DFT results

formula	system	functional	remark	initial-state O 1s core-level binding energy shift relative to the O average in the defect-free film [eV]	change in the atom's initial-state O 1s binding energy on introducing the defect [eV]
amorphous InGaZnO4	O atom (bonded to 2 In, 1 Ga and 1 Zn; 3.11 Å from the defect) at an O vacancy holding two H (charge 0; as two H on metals; the missing O was bonded to 2 In, 1 Ga and 1 Zn; nearest metals Ga at 2.1 Å, In at 2.2 Å, Zn at 2.3 Å, In at 2.5 Å and Zn at 3.2 Å)	DFT (r2SCAN)	not checked against measurements; a learned potential made the glass; with the core hole its sign may differ	-0.17	0.18